VMg2SbO6 in R3 / r²SCAN+U / V/N: 11 A^3/atom